Simulation summary

Crystal  Case  Method  Remark  Result
Al0.25Ga0.75N coherently grown on (0001)-oriented GaN  N atom (bonded to 4 Ga at 1.94 to 1.97 Å; 5.1 Å from the defect's centre; 1.0 Å into the Al0.25Ga0.75N from the interface at the Ga face (0001) of GaN) at an N vacancy (charge +1; 6.1 Å into the Al0.25Ga0.75N from the interface at the Ga face (0001) of GaN) in a stack  r2SCAN ΔSCF on HSE06 geometries  atoms' shifts narrowly missed their lab check; one small model of the interface; the alloy is an ordered stand-in  core-level N 1s binding-energy shift (relative to the same atom without the defect) 0.33 eV
(0001) surface of β-Si3N4 with NH2 and NH coverages of 6.0 and 6.0 nm⁻²  N atom (in a molecule with no bond to the surface; bonded to 2 C and Ta; N-C 1.45 Å, N-Ta 2.04 Å; one of 4 alike) of intact adsorbed Ta(NMe2)5, adsorbed at a surface density of 0.67 × 10¹⁴ per cm²  PBEsol ΔSCF on r2SCAN+rVV10 geometries  not checked against measurements  core-level N 1s binding-energy shift (relative to N bonded to 2 C and Ta in gaseous Ta(NMe2)5, a mean over 4 such atoms) -0.85 eV
GaN (gallium nitride)  scandium–germanium complex (Sc_Ga–Ge_Ga), charge +1, atom: N with 1 Ge at 1.86 Å, 2 Ga at 1.97 to 1.98 Å and 1 Sc at 2.10 Å, 1.9 Å from the defect  HSE06 ΔSCF on r2SCAN geometries  such values missed their lab check  core-level N 1s binding-energy shift (relative to the perfect crystal) 0.58 eV
pristine p(2×2)-reconstructed Ge(100) with buckled dimers  N atom (in C6H18N3Zr; bonded to 2 C and Zr, and to Ge of the surface) of the adsorbed product of the step Zr(NMe2)4 → Zr(NMe2)3* + NMe2*, adsorbed at a surface density of 0.78 × 10¹⁴ per cm²  r2SCAN ΔSCF on r2SCAN+rVV10 geometries  not checked against measurements; the product may have lower forms  core-level N 1s binding-energy shift (relative to N bonded to 2 C and Zr in gaseous Zr(NMe2)4) 1.12 eV; initial-state part of the N 1s shift (relative to N bonded to 2 C and Zr in gaseous Zr(NMe2)4) 2.93 eV; final-state (screening) part of the N 1s shift (relative to N bonded to 2 C and Zr in gaseous Zr(NMe2)4) -1.81 eV
hydroxyl-covered hexagonal La2O3(0001) bearing 10.0 OH groups per square nanometer  N atom (in C6H16N2Zr; bonded to 2 C and Zr; accepting an H bond from O; one of 2 alike) of the adsorbed product of the step O-H* + O-Zr(NEtMe)3* → (O)2Zr(NEtMe)2* + HNEtMe (earlier: Zr(NEtMe)4 binds at O-H and loses NEtMe as HNEtMe), adsorbed at a surface density of 0.83 × 10¹⁴ per cm²  HSE06 ΔSCF on r2SCAN+rVV10 geometries  not checked against measurements; one of several forms of this termination; the surface is metastable, as it has a lower form; the product may have lower forms; a little less sure, as it converged slowly  core-level N 1s binding-energy shift (relative to N bonded to 2 C and Zr in gaseous Zr(NEtMe)4) -1.86 eV
hydroxylated (-111) surface of monoclinic HfO2 with 2.3 terminal and 2.3 bridging OH groups per nm²  N atom (in C12H29N3Ta; bonded to 2 C and Ta, and to Hf of the surface) of the adsorbed product of the step O-H* + Ta(NtBu)(NEt2)3 → O-Ta(NtBu)(NEt2)2* + HNEt2, adsorbed at a surface density of 0.76 × 10¹⁴ per cm²  r2SCAN ΔSCF on r2SCAN+rVV10 geometries  not checked against measurements; the product may have lower forms  core-level N 1s binding-energy shift (relative to N bonded to 2 C and Ta in gaseous Ta(NtBu)(NEt2)3) 0.13 eV; initial-state part of the N 1s shift (relative to N bonded to 2 C and Ta in gaseous Ta(NtBu)(NEt2)3) 1.15 eV; final-state (screening) part of the N 1s shift (relative to N bonded to 2 C and Ta in gaseous Ta(NtBu)(NEt2)3) -1.02 eV
TiN(001)/m-HfO2(010)/TiN(001) stack with 7.5 extra O atoms per nm²  N atom (bonded to 6 Ti at 2.08 to 2.25 Å; 2.8 Å from the defect's centre; 4.4 Å into the electrode from the electrode's other outer plane) at an N vacancy (4.4 Å into the electrode from the electrode's outer plane) in a stack  PBEsol ΔSCF on r2SCAN geometries  atoms' shifts narrowly missed their lab check; one small model of the interface  core-level N 1s binding-energy shift (relative to the same atom without the defect) -0.04 eV; initial-state part of the N 1s shift (relative to the same atom without the defect) -0.05 eV; final-state (screening) part of the N 1s shift (relative to the same atom without the defect) 0.01 eV
AlN (aluminum nitride)  yttrium–lithium complex (Y_Al–Li_Al), charge -2, atom: N with 2 Al at 1.78 Å, 1 Li at 2.03 Å and 1 Y at 2.08 Å, 2.0 Å from the defect  r2SCAN ΔSCF  such values missed their lab check  core-level N 1s binding-energy shift (relative to the perfect crystal) -2.63 eV; initial-state part of the N 1s shift (relative to the perfect crystal) -2.39 eV; final-state (screening) part of the N 1s shift (relative to the perfect crystal) -0.24 eV
SiO2 on the Si3N4 substrate  N atom (bonded to 3 Si at 1.71 to 1.76 Å; 6.6 Å from the defect's centre; 2.9 Å into the amorphous Si3N4 from the interface) at interstitial O (charge -2; 0.8 Å into the amorphous SiO2 from the interface) in a stack  HSE06 ΔSCF  atoms' shifts narrowly missed their lab check; one small model of the interface; atoms move off their sites; not converged with the cell's size  core-level N 1s binding-energy shift (relative to the same atom without the defect) -0.75 eV
clean Si0.5Ge0.5(100)-p(2×2) with buckled dimers  N atom (bonded to 3 H, and to Si of the surface) of intact adsorbed NH3, adsorbed at a surface density of 0.82 × 10¹⁴ per cm²  r2SCAN ΔSCF on r2SCAN+rVV10 geometries  not checked against measurements; one random arrangement of the alloy  core-level N 1s binding-energy shift (relative to N bonded to 3 H in gaseous NH3) 1.23 eV; initial-state part of the N 1s shift (relative to N bonded to 3 H in gaseous NH3) 4.19 eV; final-state (screening) part of the N 1s shift (relative to N bonded to 3 H in gaseous NH3) -2.96 eV
hydroxylated β-Ga2O3(010), with 5.8 terminal OH and 5.8 bridging OH per nm²  N atom (in C6H18N3Ti; bonded to 2 C and Ti; one of 2 alike) of the adsorbed product of the step O-H* + Ti(NMe2)4 → O-Ti(NMe2)3* + HNMe2, coverage 0.73 per nm²  PBEsol ΔSCF on r2SCAN+rVV10 geometries  not checked against measurements; the product may have lower forms  core-level N 1s binding-energy shift (relative to N bonded to 2 C and Ti in gaseous Ti(NMe2)4) -0.19 eV
SiO2(101) (α-cristobalite, OSiMe3: 2.4 nm⁻², OH: 2.4 nm⁻²)  N atom (in a molecule with no bond to the surface; bonded to 2 C and Mo; one of 2 alike) of intact adsorbed Mo(NtBu)2(NMe2)2, adsorbed at a surface density of 0.61 × 10¹⁴ per cm²  PBEsol ΔSCF on r2SCAN+rVV10 geometries  not checked against measurements; one of several forms of this termination  core-level N 1s binding-energy shift (relative to N bonded to 2 C and Mo in gaseous Mo(NtBu)2(NMe2)2) -0.84 eV
h-boron nitride  oxygen–boron complex (O_N–B_N), at the measured lattice, charge +1, atom: N with 3 B at 1.41 to 1.47 Å, 2.5 Å from the defect  PBEsol ΔSCF on r2SCAN geometries  such values missed their lab check  core-level N 1s binding-energy shift (relative to the perfect crystal) 1.31 eV
Al0.25Ga0.75N/Si3N4 heterostructure formed on the polar surfaces of Al0.25Ga0.75N  N atom (bonded to 1 H at 1.05 Å, 1 N at 1.52 Å and 2 Si at 1.92 to 1.96 Å; 1.5 Å from the defect's centre; 2.2 Å into the amorphous Si3N4 from the interface at the metal face (0001) of Al0.25Ga0.75N) at an N dangling bond (backed by two Si and one Ga) (charge +1; 1.4 Å into the amorphous Si3N4 from the interface at the metal face (0001) of Al0.25Ga0.75N) in a stack  HSE06 ΔSCF  atoms' shifts narrowly missed their lab check; one small model of the interface; includes this model's interface dipole  core-level N 1s binding-energy shift (relative to the mean line inside the Al0.25Ga0.75N without the defect) 3.74 eV
InP (indium phosphide)  vacancy–nitrogen complex (v_P–N_P), charge +3, atom: N with 4 In at 2.16 to 2.29 Å, part of the defect  PBEsol ΔSCF on r2SCAN geometries  such values missed their lab check; one k-point can split like atoms by about 0.3 eV  core-level N 1s binding-energy shift (relative to N on P's site at charge 0) 0.73 eV
GaN/SiO2 heterostructure formed on the polar surfaces of GaN  N atom (bonded to 1 Si at 1.68 Å and 3 Ga at 1.98 to 2.04 Å; bonded to the added Si; 1.5 Å into the GaN from the interface at the Ga face (0001) of GaN) at a Ga dangling bond (backed by three N) with Si in place of the Ga (charge +2; 1.3 Å into the GaN from the interface at the Ga face (0001) of GaN) in a stack  r2SCAN ΔSCF on HSE06 geometries  atoms' shifts narrowly missed their lab check; one small model of the interface  core-level N 1s binding-energy shift (relative to the same atom without the defect) 2.00 eV
Si3N4 on the polar faces of GaN  N atom (bonded to 1 H at 1.02 Å and 2 Si at 1.69 to 1.72 Å; 2.8 Å from the defect's centre; 2.8 Å into the amorphous Si3N4 from the interface at the Ga face (0001) of GaN) at an N dangling bond (backed by two Si and one Ga) (charge -1; 1.1 Å into the amorphous Si3N4 from the interface at the Ga face (0001) of GaN) in a stack  PBEsol ΔSCF on HSE06 geometries  atoms' shifts narrowly missed their lab check; one small model of the interface; includes this model's interface dipole  core-level N 1s binding-energy shift (relative to the mean line inside the GaN without the defect) -0.33 eV; initial-state part of the N 1s shift (relative to the mean line inside the GaN without the defect) -1.34 eV; final-state (screening) part of the N 1s shift (relative to the mean line inside the GaN without the defect) 1.01 eV
amorphous InGaZnO4 surface at a coverage of 6.9 OH per nm²  N atom (bonded to 2 C and Hf; N-C 1.45 Å, N-Hf 2.08 Å) of intact adsorbed Hf(NEtMe)4, adsorbed at a surface density of 0.43 × 10¹⁴ per cm²  r2SCAN ΔSCF on r2SCAN+rVV10 geometries  not checked against measurements; one small patch, and a learned potential made the glass; the surface is metastable, as it has a lower form; at best metastable, as a reacted form is lower  core-level N 1s binding-energy shift (relative to N bonded to 2 C and Hf in gaseous Hf(NEtMe)4) -0.55 eV; initial-state part of the N 1s shift (relative to N bonded to 2 C and Hf in gaseous Hf(NEtMe)4) 0.13 eV; final-state (screening) part of the N 1s shift (relative to N bonded to 2 C and Hf in gaseous Hf(NEtMe)4) -0.68 eV
bare bixbyite In2O3(111)  N atom (bonded to 2 C and Hf, and to In of the surface; one of 2 alike) of intact adsorbed Hf(NEtMe)4, coverage 0.56 per nm²  PBEsol ΔSCF on r2SCAN+rVV10 geometries  not checked against measurements  core-level N 1s binding-energy shift (relative to N bonded to 2 C and Hf in gaseous Hf(NEtMe)4) 0.70 eV
Si2N2O on Si(001)  N atom (bonded to 3 Si at 1.74 to 1.80 Å; 1.5 Å from the defect's centre; 4.6 Å into the amorphous Si2N2O from the interface) at an N vacancy (charge +1; 4.6 Å into the amorphous Si2N2O from the interface) in a stack  r2SCAN ΔSCF on HSE06 geometries  atoms' shifts narrowly missed their lab check; one small model of the interface  core-level N 1s binding-energy shift (relative to the mean line inside the amorphous Si2N2O without the defect) 0.57 eV